* amorphous indium gallium zinc oxide with an atomic ratio of In:Ga:Zn = 1:1:2, O atom (bonded to 1 In, 1 Ga and 1 Zn at 1.81 to 2.02 Å), defect-free, quenched sample 8: r2SCAN with semicore states (remark: such values missed their lab check; a learned potential made the glass) C_Q (e²qQ/h) of ¹⁷O 5.34 MHz
* α-Al₂O₃, nearest-neighbor Zn_Al–Si_Al pair, charge -1, spin 1/2, about C1 symmetry, nucleus: O with 1 Si at 1.74 Å and 3 Al at 1.88 to 2.09 Å, 1.74 Å from the atom with the most spin: r2SCAN on HSE06 geometries (remark: this charge is never the stable one) Voronoi spin population of the atom 0.051 electrons
* the gas-phase protolysis Nb(CH3)3Cl2 + HI → Nb(CH3)2Cl2I + CH4: transition-state theory with Eckart tunneling on ωB97M-V//ωB97X-D3(BJ) (remark: this method missed its lab check on rates) log10(k_∞/k_coll) at 100 °C -10.6, log10(k_∞/k_coll) at 200 °C -9.2, log10(k_∞/k_coll) at 300 °C -8.3, log10(k_∞/k_coll) at 400 °C -7.7
* the second transition state in the aqueous cleavage of the Sc-N bond of Sc(OH)F(H2O)-NHSc(OH)2(H2O) (a cluster model of ScN) by H2O2 (keeping its O-O bond), 3 further explicit waters, etchant at 1 mol/L, a path on which the metal first binds the new group; at this point: Sc-N breaks and H transfer: B3LYP-D4/C-PCM internuclear distance of the scissile Sc–N bond to the leaving group 2.827 Å, modulus of the imaginary frequency ω_i 258 1/cm
* free-standing ZrO₂ slab (parent phase: non-polar orthorhombic Pbcn, orientation: (010), cation layers: 6), indexed on a 5.0 × 5.6 × 5.2 Å cell, with 2 H2O taken up on each face per 26 Å² cell: r2SCAN on r2SCAN+rVV10 geometries (remark: the same calculation in r2SCAN+rVV10 missed its lab check; the Pbcn crystal isn't quite a minimum; it may have no barrier to the lower form; only metastable) E_surf (mean of both faces, relative to the crystal and free H2O at 0 K) -0.08 J/m²
* HfO₂(1̄11) (monoclinic, fluorinated, 18.3 F/nm²), recoil ejection of HfF from the surface, kick 25° from the outward normal at a random open azimuth to the group HfF as a whole, which has 3 Hf-O and 4 Hf-F bonds to the surface and whose Hf lies 1.78 Å below the highest atom, 1.31 nm² cell at 0 K: r²SCAN mean Hf-O bond length between it and the substrate before the kick 2.10 Å, mean Hf-F bond length between it and the substrate before the kick 2.28 Å, d(Hf-F) within the group, prior to the kick 1.88 Å, net Bader (AIM) charge on the group in the pre-recoil state 2.09 e, atoms-in-molecules (AIM) charge on the kicked Hf before the impulse 2.73 e, average net atomic charge (Bader) per F atom bonded to it before the recoil is applied -0.74 e
* clean Co(0001), reaction AlMe3 → AlMe2* + Me* (dissociative adsorption), 0.84 nm² cell: RPBE//r2SCAN+rVV10 (remark: not checked against measurements; other bonds change too) E_rxn (product vs. separated reactants) -0.64 eV
* slab model of the orthorhombic Pca21 Hf₀.₅Zr₀.₅O₂ (011) surface (free-standing, 8 cation layers), polar axis c, Hf and Zr in alternate planes, 1×2 cell, with 3 × (OH⁻ added on the positive face and H⁺ added on the negative face) per 75 Å² cell: r2SCAN on r2SCAN+rVV10 geometries (remark: not checked against measurements; includes the effect of the field from its faces' net charge; the bare film is only metastable; it may have no barrier to the lower form; only metastable) E_ads per charge pair put on the faces of the bare film by taking up H₂O (negative if favourable) -2.464 eV
* Zr at the (101̄3)[12̄10] symmetric tilt grain boundary of hcp Ru, most stable site, one solute atom per 0.67 nm²: r²SCAN d_min(Zr-Ru) at the Zr solute 2.74 Å, Bader charge of solute Zr 1.62 e, Voronoi volume of the Zr solute 15.8 Å3
* SiO₂(101) (α-cristobalite, 4.9 single silanols/nm²), band of the Ru-C stretch of CH bonded to two C and Ru (one mode per cell) at the reacting site before the step O-Ru(C5H5)* + HCOOH → O-Ru(O2CH)* + CpH (earlier: RuCp2 binds at O-H and loses Cp as CpH), 1.6 nm² cell: r2SCAN+rVV10 (remark: such values missed their lab check in r2SCAN+rVV10; less sure, as it couples to atoms that were held) harmonic wavenumber 457 1/cm, harmonic vibrational frequency upon H-to-D isotopic substitution 432 1/cm
* bare (0001) face of beta-Si₃N₄, F atom (bonded to C; one of 6 alike) of intact adsorbed hexafluoroacetylacetone (enol), coverage 0.67 per nm²: r2SCAN on r2SCAN+rVV10 geometries (remark: the surface is metastable, as it has a lower form; at best metastable, as a reacted form is lower) ground-state partial charge on F from Bader analysis -0.67 e, Bader charge of F with the core hole (hole charge included) 0.06 e, Bader electrons gained by the adsorbate upon core-hole creation (overestimates the charge transfer) 0.18, spread of initial-state F 1s binding-energy shifts over like sites (maximum minus minimum) 0.31 eV
* free-standing 1T-PtS₂ monolayer with Nb at the Pt site: dielectric-dependent range-separated hybrid r2SCAN highest thermodynamically stable charge state 1 e, lowest stable charge state -1 e
* Rh (space group Fm-3m), randomly placed S atoms on Rh sites, 2.9 per 100 lattice sites: r2SCAN on PBEsol geometries (remark: not fully relaxed) Fermi-level DOS per atom 1.2 states/(eV atom)
* CoH(PF₃)₄* → Co(PF₃)₄* + H* on Co-precovered Co/Si-terminated CoSi(100) (20.5 Co/nm²), 1.56 nm² cell: optB88-vdW//rev-vdW-DF2 (remark: the same calculation in rev-vdW-DF2 missed its lab check on clean surfaces' barriers) E_TS − E(gas-phase reactant) -0.78 eV
* zinc-blende GaAs (space group F-43m), Zn on Ga's site next to a vacancy of As, charge -1, spin 1/2, about Cs symmetry, nucleus: Ga with 4 As at 2.45 to 2.46 Å, 4.15 Å from the atom with the most spin: DD-PBE0 on HSE06 geometries (remark: this charge is never the stable one; the isotropic part lacks core polarization) ⁶⁹Ga isotropic hyperfine coupling 127 MHz, Ga-69 dipolar hyperfine constant A_dip (A∥ = A_iso + 2A_dip) 5.26 MHz
* SiCl₃N(CH₃)₂(ads) on the mixed Ni–Si termination of NiSi(010) (unit cell edges b < a < c): r2SCAN+rVV10//rev-vdW-DF2 (remark: the same calculation in rev-vdW-DF2 missed its lab check on binding energies) ΔG_ads (harmonic approximation, 200 °C, 10 Pa) 0.57 eV, ΔG_ads (harmonic approximation, 300 °C, 10 Pa) 0.83 eV, ΔG_ads (harmonic approximation, 400 °C, 10 Pa) 1.10 eV